Computed values

DFT-r2SCAN predicts that an O atom (bonded to 4 In; 2.80 Å from the defect) at an O vacancy holding two H (charge +2; as one H on metal and a hydroxyl; the missing O was bonded to 2 In and 2 Zn; nearest metals Zn at 1.9 Å, In at 2.1 Å, Zn at 2.6 Å, In at 3.0 Å and In at 3.6 Å) in amorphous indium-zinc oxide (1:1 In:Zn) (remark: not checked against measurements; a learned potential made the glass; without the cell's charged background, about 0.2 eV higher per unit of positive charge; with the core hole its sign may differ) has an initial-state oxygen 1s core-electron binding energy minus its mean value in the film without defects of 0.47 eV and an initial-state contribution to the O 1s binding energy shift, referenced to the same atom with no defect present of 0.16 eV.
DFT-r2SCAN predicts that an O atom (bonded to 2 Ga and 1 Zn; to 2 Ga and 2 Zn without the defect; 3.15 Å from the defect) at an O vacancy (charge +2; the missing O was bonded to 2 Ga and 1 Zn; nearest metals Ga at 2.5 Å, Zn at 2.7 Å, Ga at 2.7 Å, Ga at 2.9 Å and Ga at 3.1 Å) in amorphous InGaZnO_x (In/Ga/Zn molar ratio 1/2/1) (remark: not checked against measurements; a learned potential made the glass; without the cell's charged background, about 0.2 eV higher per unit of positive charge; with the core hole its sign may differ) has an initial-state oxygen 1s core-electron binding energy minus its mean value in the film without defects of 0.16 eV and an initial-state contribution to the O 1s binding energy shift, referenced to the same atom with no defect present of 0.00 eV.
DFT-r2SCAN predicts that an O atom (bonded to 2 Ga and 1 Zn; 3.36 Å from the defect) at interstitial H (charge -1; as a hydroxyl; nearest metals Zn at 2.3 Å, Zn at 2.3 Å, Zn at 2.5 Å, Zn at 2.6 Å and Zn at 2.8 Å) in amorphous In-Ga-Zn oxide (In:Ga:Zn = 2:1:3) (remark: not checked against measurements; a learned potential made the glass; metals trap two of the electrons, and in HSE06 such forms are almost never as stable as charge +1; includes a lasting rearrangement of the glass; without the cell's charged background, about 0.2 eV higher per unit of positive charge; with the core hole its sign may differ) has an initial-state oxygen 1s core-electron binding energy minus its mean value in the film without defects of 0.41 eV and an initial-state contribution to the O 1s binding energy shift, referenced to the same atom with no defect present of 0.09 eV.
DFT-r2SCAN gives an O atom (bonded to 1 In and 2 Ga; 3.31 Å from the defect) (the lower in shift of 2 such) at interstitial H (charge -1; as a hydroxyl; nearest metals Ga at 2.4 Å, Ga at 2.5 Å, In at 2.6 Å, Ga at 2.8 Å and In at 3.2 Å) in amorphous InGaZnO_x (In/Ga/Zn molar ratio 2/3/1) (remark: not checked against measurements; a learned potential made the glass; the structure isn't a minimum in HSE06; metals trap two of the electrons, and in HSE06 such forms are almost never as stable as charge +1; without the cell's charged background, about 0.2 eV higher per unit of positive charge; with the core hole its sign may differ) an initial-state oxygen 1s core-electron binding energy minus its mean value in the film without defects of -0.26 eV and an initial-state contribution to the O 1s binding energy shift, referenced to the same atom with no defect present of -0.36 eV.
DFT-r2SCAN gives an O atom (bonded to 2 In and 1 Ga; 3.81 Å from the defect) at an O vacancy holding two H (charge 0; as two H on metals; the missing O was bonded to 1 In, 1 Ga and 1 Zn; nearest metals Ga at 1.8 Å, Zn at 1.9 Å, In at 2.2 Å, Ga at 3.2 Å and Ga at 3.5 Å) in amorphous InGaZnO_x (In/Ga/Zn molar ratio 3/2/1) (remark: not checked against measurements; a learned potential made the glass; with the core hole its sign may differ) an initial-state oxygen 1s core-electron binding energy minus its mean value in the film without defects of 0.16 eV and an initial-state contribution to the O 1s binding energy shift, referenced to the same atom with no defect present of 0.10 eV.
DFT-r2SCAN gives an O atom (bonded to 1 In and 2 Ga; to 1 In and 3 Ga without the defect; 2.86 Å from the defect) at an O vacancy (charge 0; the missing O was bonded to 1 In and 2 Ga; nearest metals In at 1.8 Å, Ga at 1.8 Å, Ga at 3.0 Å, Ga at 3.1 Å and Ga at 3.5 Å) in amorphous indium-gallium oxide (1:5 In:Ga) (remark: not checked against measurements; a learned potential made the glass; with the core hole its sign may differ) an initial-state oxygen 1s core-electron binding energy minus its mean value in the film without defects of 0.37 eV and an initial-state contribution to the O 1s binding energy shift, referenced to the same atom with no defect present of -0.44 eV.
DFT-r2SCAN predicts that an O atom (bonded to 2 In and 2 Zn; 2.46 Å from the defect) at an O vacancy holding two H (charge 0; as two H on metals; the missing O was bonded to 2 In and 2 Zn; nearest metals In at 2.1 Å, Zn at 2.2 Å, Zn at 2.4 Å, In at 2.8 Å and Zn at 3.0 Å) in amorphous indium-zinc oxide (1:2 In:Zn) (remark: not checked against measurements; a learned potential made the glass; includes a lasting rearrangement of the glass; with the core hole its sign may differ) has an initial-state oxygen 1s core-electron binding energy minus its mean value in the film without defects of 0.23 eV and an initial-state contribution to the O 1s binding energy shift, referenced to the same atom with no defect present of 0.42 eV.
DFT-r2SCAN gives an O atom (bonded to 3 In and 1 Ga; 3.18 Å from the defect) at an O vacancy (charge +2; the missing O was bonded to 4 In; nearest metals In at 2.2 Å, In at 2.4 Å, In at 2.6 Å, In at 2.7 Å and In at 3.5 Å) in amorphous In-Ga oxide (In:Ga = 2:1) (remark: not checked against measurements; a learned potential made the glass; without the cell's charged background, about 0.2 eV higher per unit of positive charge; with the core hole its sign may differ) an initial-state oxygen 1s core-electron binding energy minus its mean value in the film without defects of -0.10 eV and an initial-state contribution to the O 1s binding energy shift, referenced to the same atom with no defect present of 0.18 eV.
DFT-r2SCAN predicts that an O atom (bonded to 3 In and 1 Ga; to 2 In and 1 Ga without the defect; 3.12 Å from the defect) at an O vacancy with one H 2.9 Å away (charge -1; as H on metal; the missing O was bonded to 2 In, 1 Ga and 1 Zn; the metals nearest to the vacant site are Ga at 1.4 Å, In at 2.0 Å, In at 2.2 Å, Zn at 2.4 Å and Ga at 3.2 Å) in amorphous InGaZnO_x (In/Ga/Zn molar ratio 3/1/1) (remark: not checked against measurements; a learned potential made the glass; the structure isn't a minimum in HSE06; it may ionize in a larger cell; metals trap two of the electrons, and in HSE06 such forms are almost never as stable as charge +1; without the cell's charged background, about 0.2 eV higher per unit of positive charge; with the core hole its sign may differ) has an initial-state oxygen 1s core-electron binding energy minus its mean value in the film without defects of 0.27 eV and an initial-state contribution to the O 1s binding energy shift, referenced to the same atom with no defect present of -0.26 eV.
DFT-r2SCAN predicts that an O atom (bonded to 4 Zn; 3.44 Å from the defect) at interstitial H (charge +1; as a hydroxyl; nearest metals Zn at 2.2 Å, Zn at 2.4 Å, Zn at 2.4 Å, Zn at 2.7 Å and In at 2.7 Å) in amorphous In-Zn oxide (In:Zn = 1:5) (remark: not checked against measurements; a learned potential made the glass; includes a lasting rearrangement of the glass; without the cell's charged background, about 0.2 eV higher per unit of positive charge; with the core hole its sign may differ) has an initial-state oxygen 1s core-electron binding energy minus its mean value in the film without defects of 0.31 eV and an initial-state contribution to the O 1s binding energy shift, referenced to the same atom with no defect present of 0.23 eV.
DFT-r2SCAN predicts that an O atom (bonded to 1 Ga and 2 Zn; 2.13 Å from the defect) at an O vacancy holding two H (charge +2; as one H on metal and a hydroxyl; the missing O was bonded to 2 Ga and 1 Zn; nearest metals Ga at 1.5 Å, Zn at 2.4 Å, Ga at 2.5 Å, Zn at 3.1 Å and Zn at 3.3 Å) in amorphous gallium-zinc oxide (1:1 Ga:Zn) (remark: not checked against measurements; a learned potential made the glass; without the cell's charged background, about 0.2 eV higher per unit of positive charge; with the core hole its sign may differ) has an initial-state oxygen 1s core-electron binding energy minus its mean value in the film without defects of 0.07 eV and an initial-state contribution to the O 1s binding energy shift, referenced to the same atom with no defect present of 0.62 eV.
DFT-r2SCAN gives an O atom (bonded to 2 In and 2 Zn; 3.89 Å from the defect) at an O vacancy (charge +2; the missing O was bonded to 4 In; nearest metals In at 2.4 Å, In at 2.4 Å, In at 2.7 Å, In at 2.9 Å and Zn at 3.6 Å) in amorphous indium-zinc oxide (2:1 In:Zn) (remark: not checked against measurements; a learned potential made the glass; without the cell's charged background, about 0.2 eV higher per unit of positive charge; with the core hole its sign may differ) an initial-state oxygen 1s core-electron binding energy minus its mean value in the film without defects of 0.28 eV and an initial-state contribution to the O 1s binding energy shift, referenced to the same atom with no defect present of 0.04 eV.
DFT-r2SCAN predicts that an O atom (bonded to 1 In and 3 Zn; 2.22 Å from the defect) at an O vacancy with one H 2.4 Å away (charge -1; as H on metal; the missing O was bonded to 1 In and 3 Zn; the metals nearest to the vacant site are In at 1.7 Å, Zn at 1.8 Å, Zn at 2.0 Å, Zn at 2.3 Å and In at 3.3 Å) in amorphous In-Zn oxide (In:Zn = 1:3) (remark: not checked against measurements; a learned potential made the glass; it may ionize in a larger cell; metals trap two of the electrons, and in HSE06 such forms are almost never as stable as charge +1; without the cell's charged background, about 0.2 eV higher per unit of positive charge; with the core hole its sign may differ) has an initial-state oxygen 1s core-electron binding energy minus its mean value in the film without defects of -0.07 eV and an initial-state contribution to the O 1s binding energy shift, referenced to the same atom with no defect present of 0.51 eV.
DFT-r2SCAN gives an O atom (bonded to 2 In and 2 Zn; 3.61 Å from the defect) at interstitial H (charge +1; as a hydroxyl; nearest metals Zn at 2.4 Å, Ga at 2.5 Å, In at 2.7 Å, In at 2.7 Å and In at 3.0 Å) in amorphous InGaZnO_x (In/Ga/Zn molar ratio 5/1/6) (remark: not checked against measurements; a learned potential made the glass; includes a lasting rearrangement of the glass; without the cell's charged background, about 0.2 eV higher per unit of positive charge; with the core hole its sign may differ) an initial-state oxygen 1s core-electron binding energy minus its mean value in the film without defects of -0.17 eV and an initial-state contribution to the O 1s binding energy shift, referenced to the same atom with no defect present of 0.01 eV.
DFT-r2SCAN gives an O atom (bonded to 1 Ga and 3 Zn; 2.57 Å from the defect) at an O vacancy with one H 2.5 Å away (charge -1; as H on metal; the missing O was bonded to 1 Ga and 3 Zn; the metals nearest to the vacant site are Ga at 1.6 Å, Zn at 1.6 Å, Zn at 1.7 Å, Zn at 2.5 Å and Ga at 3.2 Å) in amorphous gallium-zinc oxide (1:5 Ga:Zn) (remark: not checked against measurements; a learned potential made the glass; metals trap two of the electrons, and in HSE06 such forms are almost never as stable as charge +1; without the cell's charged background, about 0.2 eV higher per unit of positive charge; with the core hole its sign may differ) an initial-state oxygen 1s core-electron binding energy minus its mean value in the film without defects of 0.20 eV and an initial-state contribution to the O 1s binding energy shift, referenced to the same atom with no defect present of 0.02 eV.
DFT-r2SCAN gives an O atom (bonded to 3 Ga; 3.49 Å from the defect) at interstitial H (charge -1; as H on metal; nearest metals Ga at 1.5 Å, Ga at 2.6 Å, Ga at 3.4 Å, Ga at 3.4 Å and Ga at 3.5 Å) in Ga₂O₃ (amorphous) (remark: not checked against measurements; a learned potential made the glass; usually not the lowest form at this charge; without the cell's charged background, about 0.2 eV higher per unit of positive charge; with the core hole its sign may differ) an initial-state oxygen 1s core-electron binding energy minus its mean value in the film without defects of 0.37 eV and an initial-state contribution to the O 1s binding energy shift, referenced to the same atom with no defect present of 0.00 eV.
DFT-r2SCAN gives an O atom (bonded to 2 In and 2 Ga; 3.93 Å from the defect) at interstitial H (charge -1; as a hydroxyl; nearest metals Zn at 2.4 Å, Zn at 2.5 Å, In at 2.7 Å, In at 2.9 Å and In at 3.0 Å) in amorphous In-Ga-Zn oxide (In:Ga:Zn = 2:1:2) (remark: not checked against measurements; a learned potential made the glass; it may ionize in a larger cell; metals trap two of the electrons, and in HSE06 such forms are almost never as stable as charge +1; includes a lasting rearrangement of the glass; without the cell's charged background, about 0.2 eV higher per unit of positive charge; with the core hole its sign may differ) an initial-state oxygen 1s core-electron binding energy minus its mean value in the film without defects of 0.07 eV and an initial-state contribution to the O 1s binding energy shift, referenced to the same atom with no defect present of -0.15 eV.
DFT-r2SCAN predicts that an O atom (bonded to 3 Ga; 3.87 Å from the defect) at an O vacancy (charge +2; the missing O was bonded to 4 Ga; nearest metals Ga at 2.0 Å, Ga at 2.1 Å, Ga at 2.3 Å, Ga at 2.4 Å and Ga at 3.6 Å) in amorphous gallium-zinc oxide (5:1 Ga:Zn) (remark: not checked against measurements; a learned potential made the glass; without the cell's charged background, about 0.2 eV higher per unit of positive charge; with the core hole its sign may differ) has an initial-state oxygen 1s core-electron binding energy minus its mean value in the film without defects of 0.73 eV and an initial-state contribution to the O 1s binding energy shift, referenced to the same atom with no defect present of 0.39 eV.
DFT-r2SCAN gives an O atom (neighbours Ga at 1.82 Å (which has 4 O), Ga at 1.90 Å (5 O), Ga at 1.96 Å (5 O); 2.24 Å from the defect) at an O vacancy holding one H (charge +1; as H on metal; the missing O was bonded to 1 In and 3 Ga; nearest metals Ga at 1.9 Å, Ga at 2.1 Å, Ga at 2.5 Å, In at 2.5 Å and Ga at 3.2 Å) in amorphous InGaZnO_x (In/Ga/Zn molar ratio 1/4/1) (remark: not checked against measurements; a learned potential made the glass; without the cell's charged background, about 0.2 eV higher per unit of positive charge; with the core hole its sign may differ) an initial-state oxygen 1s core-electron binding energy minus its mean value in the film without defects of 0.10 eV and an initial-state contribution to the O 1s binding energy shift, referenced to the same atom with no defect present of 0.60 eV.
DFT-r2SCAN gives an O atom (bonded to 4 In; 3.03 Å from the defect) at an O vacancy holding one H (charge -1; as H on metal; the missing O was bonded to 4 In; nearest metals In at 1.9 Å, In at 2.2 Å, In at 2.4 Å, In at 2.4 Å and In at 3.4 Å) in In₂O₃ (amorphous) (remark: not checked against measurements; a learned potential made the glass; it may ionize in a larger cell; metals trap two of the electrons, and in HSE06 such forms are almost never as stable as charge +1; includes a lasting rearrangement of the glass; without the cell's charged background, about 0.2 eV higher per unit of positive charge; with the core hole its sign may differ) an initial-state oxygen 1s core-electron binding energy minus its mean value in the film without defects of 0.31 eV and an initial-state contribution to the O 1s binding energy shift, referenced to the same atom with no defect present of 0.04 eV.
DFT-r2SCAN gives an O atom (bonded to 3 In and 1 Ga; to 2 In and 1 Ga without the defect; 3.49 Å from the defect) at an O vacancy (charge +2; the missing O was bonded to 3 In and 1 Ga; nearest metals Ga at 2.0 Å, In at 2.3 Å, In at 2.4 Å, In at 2.9 Å and In at 3.5 Å) in amorphous InGaZnO_x (In/Ga/Zn molar ratio 10/1/1) (remark: not checked against measurements; a learned potential made the glass; includes a lasting rearrangement of the glass; without the cell's charged background, about 0.2 eV higher per unit of positive charge; with the core hole its sign may differ) an initial-state oxygen 1s core-electron binding energy minus its mean value in the film without defects of 0.48 eV and an initial-state contribution to the O 1s binding energy shift, referenced to the same atom with no defect present of 0.46 eV.
DFT-r2SCAN gives an O atom (bonded to 2 In and 2 Ga; 3.17 Å from the defect) at interstitial H (charge -1; as a hydroxyl; nearest metals Ga at 2.5 Å, Zn at 2.5 Å, Zn at 2.6 Å, Ga at 2.7 Å and In at 2.9 Å) in amorphous InGaZnO_x (In/Ga/Zn molar ratio 1/3/2) (remark: not checked against measurements; a learned potential made the glass; metals trap two of the electrons, and in HSE06 such forms are almost never as stable as charge +1; includes a lasting rearrangement of the glass; without the cell's charged background, about 0.2 eV higher per unit of positive charge; with the core hole its sign may differ) an initial-state oxygen 1s core-electron binding energy minus its mean value in the film without defects of -0.14 eV and an initial-state contribution to the O 1s binding energy shift, referenced to the same atom with no defect present of 0.08 eV.
DFT-r2SCAN predicts that an O atom (bonded to 1 In and 2 Ga; 3.69 Å from the defect) at interstitial H (charge -1; as a hydroxyl; nearest metals Ga at 2.3 Å, Ga at 2.4 Å, Ga at 2.6 Å, Ga at 3.0 Å and In at 3.3 Å) in amorphous indium-gallium oxide (1:2 In:Ga) (remark: not checked against measurements; a learned potential made the glass; metals trap two of the electrons, and in HSE06 such forms are almost never as stable as charge +1; without the cell's charged background, about 0.2 eV higher per unit of positive charge; with the core hole its sign may differ) has an initial-state oxygen 1s core-electron binding energy minus its mean value in the film without defects of 0.00 eV and an initial-state contribution to the O 1s binding energy shift, referenced to the same atom with no defect present of 0.05 eV.
DFT-r2SCAN gives an O atom (bonded to 1 Ga and 3 Zn; 2.96 Å from the defect) at an O vacancy holding one H (charge +1; as H on metal; the missing O was bonded to 2 Ga and 2 Zn; nearest metals Ga at 1.8 Å, Ga at 1.9 Å, Zn at 2.5 Å, Zn at 2.7 Å and Zn at 3.3 Å) in amorphous InGaZnO_x (In/Ga/Zn molar ratio 1/1/4) (remark: not checked against measurements; a learned potential made the glass; includes a lasting rearrangement of the glass; without the cell's charged background, about 0.2 eV higher per unit of positive charge; with the core hole its sign may differ) an initial-state oxygen 1s core-electron binding energy minus its mean value in the film without defects of 0.51 eV and an initial-state contribution to the O 1s binding energy shift, referenced to the same atom with no defect present of 0.03 eV.
DFT-r2SCAN predicts that an O atom (of a hydroxyl; neighbours Ga at 1.92 Å (which has 4 O), Zn at 2.03 Å (4 O), Zn at 2.25 Å (5 O); H at 0.982 Å; 0.98 Å from the defect) at an O vacancy holding two H (charge +2; as one H on metal and a hydroxyl; the missing O was bonded to 4 Zn; nearest metals Zn at 1.8 Å, Zn at 1.9 Å, Zn at 2.1 Å, Zn at 2.4 Å and Zn at 3.4 Å) in amorphous Ga-Zn oxide (Ga:Zn = 1:2) (remark: not checked against measurements; a learned potential made the glass; without the cell's charged background, about 0.2 eV higher per unit of positive charge; with the core hole its sign may differ) has an initial-state oxygen 1s core-electron binding energy minus its mean value in the film without defects of 0.56 eV and an initial-state contribution to the O 1s binding energy shift, referenced to the same atom with no defect present of 1.09 eV.
DFT-r2SCAN gives an O atom (bonded to 4 In; 3.80 Å from the defect) at interstitial H (charge -1; as a hydroxyl; nearest metals In at 2.6 Å, In at 2.6 Å, In at 2.7 Å, In at 2.7 Å and In at 3.1 Å) in amorphous In-Ga oxide (In:Ga = 3:1) (remark: not checked against measurements; a learned potential made the glass; metals trap two of the electrons, and in HSE06 such forms are almost never as stable as charge +1; includes a lasting rearrangement of the glass; without the cell's charged background, about 0.2 eV higher per unit of positive charge; with the core hole its sign may differ) an initial-state oxygen 1s core-electron binding energy minus its mean value in the film without defects of -0.21 eV and an initial-state contribution to the O 1s binding energy shift, referenced to the same atom with no defect present of 0.23 eV.
DFT-r2SCAN predicts that an O atom (bonded to 1 Ga and 2 Zn; 3.42 Å from the defect) at interstitial H (charge -1; as a hydroxyl; nearest metals Zn at 2.6 Å, In at 2.7 Å, Ga at 3.4 Å, Ga at 3.5 Å and Zn at 3.6 Å) in amorphous InGaZnO₄ with a low mass density of 5.24 g cm⁻³ (remark: not checked against measurements; a learned potential made the glass; metals trap two of the electrons, and in HSE06 such forms are almost never as stable as charge +1; includes a lasting rearrangement of the glass; without the cell's charged background, about 0.2 eV higher per unit of positive charge; with the core hole its sign may differ) has an initial-state oxygen 1s core-electron binding energy minus its mean value in the film without defects of 0.15 eV and an initial-state contribution to the O 1s binding energy shift, referenced to the same atom with no defect present of 0.10 eV.
DFT-r2SCAN predicts that an O atom (bonded to 2 Ga and 1 Zn; 3.30 Å from the defect) at interstitial H (charge +1; as a hydroxyl; nearest metals Ga at 2.5 Å, Ga at 2.6 Å, Ga at 2.7 Å, Zn at 2.9 Å and Ga at 2.9 Å) in amorphous Ga-Zn oxide (Ga:Zn = 2:1) (remark: not checked against measurements; a learned potential made the glass; includes a lasting rearrangement of the glass; without the cell's charged background, about 0.2 eV higher per unit of positive charge; with the core hole its sign may differ) has an initial-state oxygen 1s core-electron binding energy minus its mean value in the film without defects of 0.28 eV and an initial-state contribution to the O 1s binding energy shift, referenced to the same atom with no defect present of 0.12 eV.